Calculated properties

rev-vdW-DF2 gives a tetragonal WSi2(112) slab with one atom of its terminating Si plane replaced by P (remark: this method missed its lab check on pure metals) an energy change on replacing one silicon atom with phosphorus drawn from gaseous PH3 less 3/2 H2, the removed atom going to solid silicon of -0.67 eV and a segregation energy E_seg with respect to the same type of site at a depth of 4.4 Å (negative if this site is favoured) of -0.38 eV.
RPBE on rescaled rev-vdW-DF2 geometries gives the hexagonal MoSi2(10-11) surface (Si-terminated) containing one Ga-on-Mo point defect at a depth of 1.7 Å (relaxed Ga position: off-site) (remark: the same calculation in rev-vdW-DF2 missed its lab check on pure metals) an energy change on replacing one molybdenum atom with gallium drawn from gaseous GaH3 less 3/2 H2, the removed atom going to solid molybdenum of 0.46 eV and a segregation energy E_seg with respect to the same type of site at a depth of 4.6 Å (negative if this site is favoured) of -2.22 eV.
RPBE on rescaled rev-vdW-DF2 geometries predicts that As in place of one Ir atom in the top plane of the Ir(111) surface (As relaxes off the site) (remark: the same calculation in rev-vdW-DF2 missed its lab check on pure metals) has an energy change on replacing one iridium atom with arsenic drawn from gaseous AsH3 less 3/2 H2, the removed atom going to solid iridium of -0.56 eV and a segregation energy E_seg with respect to the same type of site at a depth of 4.4 Å (negative if this site is favoured) of -1.75 eV.
rev-vdW-DF2 gives Mg in place of one Mo atom 2.1 Å below the Mo(110) surface (remark: this method missed its lab check on pure metals) an E_sub (Mg replacing Mo, solid Mg and Mo as references) of 0.88 eV and a segregation energy E_seg with respect to the same type of site at a depth of 4.4 Å (negative if this site is favoured) of 0.13 eV.
BEEF-vdW on rescaled rev-vdW-DF2 geometries gives Ru/Si-terminated RuSi(110) (CsCl structure) with one Si atom at a depth of 2.1 Å replaced by Mo (remark: the same calculation in rev-vdW-DF2 missed its lab check on pure metals) an E_sub (Mo replacing Si, solid Mo and Si as references) of 1.62 eV and a segregation energy E_seg with respect to the same type of site at a depth of 4.2 Å (negative if this site is favoured) of -0.57 eV.
BEEF-vdW on rescaled rev-vdW-DF2 geometries predicts that one Hf-for-Si substitution 1.5 Å deep in CoSi2(111) with Si termination (remark: the same calculation in rev-vdW-DF2 missed its lab check on pure metals; the thin clean slab is slightly more stable with its upper planes slid) has an E_sub (Hf replacing Si, solid Hf and Si as references) of 0.40 eV and a segregation energy E_seg with respect to the same type of site at a depth of 6.1 Å (negative if this site is favoured) of -0.05 eV.
BEEF-vdW on rescaled rev-vdW-DF2 geometries predicts that Cu in place of one Si atom in the top plane of the Si-terminated ZrSi2(021) surface (axes c < a < b) (remark: the same calculation in rev-vdW-DF2 missed its lab check on pure metals) has an E_sub (Cu replacing Si, solid Cu and Si as references) of 0.91 eV.
BEEF-vdW on rescaled rev-vdW-DF2 geometries gives one B atom filling a monovacancy 1.2 Å beneath the Rh(110) surface (relaxed B position: off-site) (remark: the same calculation in rev-vdW-DF2 missed its lab check on pure metals) an energy change on replacing one rhodium atom with boron drawn from gaseous BH3 less 3/2 H2, the removed atom going to solid rhodium of -0.73 eV and a segregation energy E_seg with respect to the same type of site at a depth of 5.2 Å (negative if this site is favoured) of -0.78 eV.
r2SCAN+rVV10 on rescaled rev-vdW-DF2 geometries gives Si/Ti-terminated TiSi(210) with one Si atom 3.4 Å below the surface replaced by B (axes b < c < a) (remark: the same calculation in rev-vdW-DF2 missed its lab check on pure metals) an energy change on replacing one silicon atom with boron drawn from gaseous BH3 less 3/2 H2, the removed atom going to solid silicon of -0.62 eV and a segregation energy E_seg with respect to the same type of site at a depth of 5.0 Å (negative if this site is favoured) of -0.11 eV.
rev-vdW-DF2 predicts that one Pt-for-Al substitution 1.1 Å deep in Al3Ti(110) with Al termination (remark: this method missed its lab check on pure metals) has an E_sub (Pt replacing Al, solid Pt and Al as references) of -0.75 eV and a segregation energy E_seg with respect to the same type of site at a depth of 4.0 Å (negative if this site is favoured) of -0.70 eV.
BEEF-vdW on rescaled rev-vdW-DF2 geometries gives Nb in place of one Al atom 4.4 Å below the Al/Ir-terminated IrAl(110) surface (remark: the same calculation in rev-vdW-DF2 missed its lab check on pure metals) an E_sub (Nb replacing Al, solid Nb and Al as references) of 1.65 eV.
rev-vdW-DF2 predicts that N in place of one Ta atom 4.2 Å below the Si-terminated TaSi2(10-12) surface (N relaxes off the site) (remark: this method missed its lab check on pure metals) has an energy change on replacing one tantalum atom with nitrogen drawn from gaseous NH3 less 3/2 H2, the removed atom going to solid tantalum of 4.77 eV.
rev-vdW-DF2 predicts that Ni/Si-terminated NiSi(010) with one Ni atom 1.6 Å below the surface replaced by Zn (axis convention b < a < c) (remark: this method missed its lab check on pure metals; metastable, as a structure with a displaced host atom lies lower) has a ΔE for host + Zn(s) → host with Zn replacing one Ni + Ni(s, ferromagnetic) of 1.81 eV and a segregation energy E_seg with respect to the same type of site at a depth of 5.0 Å (negative if this site is favoured) of -0.26 eV.
BEEF-vdW on rescaled rev-vdW-DF2 geometries gives one Ge-for-Sc substitution 4.8 Å deep in ScSi(010) with Sc termination (axes c < a < b) (remark: the same calculation in rev-vdW-DF2 missed its lab check on pure metals; run without spin, though it may be magnetic) an E_sub (Ge replacing Sc, solid Ge and Sc as references) of 3.17 eV.
BEEF-vdW on rescaled rev-vdW-DF2 geometries predicts that Ag in place of one Ru atom 3.0 Å below the Ru(10-10) surface (remark: the same calculation in rev-vdW-DF2 missed its lab check on pure metals) has an E_sub (Ag replacing Ru, solid Ag and Ru as references) of 1.97 eV and a segregation energy E_seg with respect to the same type of site at a depth of 4.6 Å (negative if this site is favoured) of 0.15 eV.
RPBE on rescaled rev-vdW-DF2 geometries predicts that substitutional Sb at the Ti site 1.8 Å below the Si-terminated C54-TiSi2(111) surface (antimony atom shifts off its nominal site on relaxing, crystal axes a < b < c) (remark: the same calculation in rev-vdW-DF2 missed its lab check on pure metals; the clean surface is partly reconstructed) has an energy change on replacing one titanium atom with antimony drawn from gaseous SbH3 less 3/2 H2, the removed atom going to solid titanium of 1.74 eV and a segregation energy E_seg with respect to the same type of site at a depth of 4.7 Å (negative if this site is favoured) of -2.20 eV.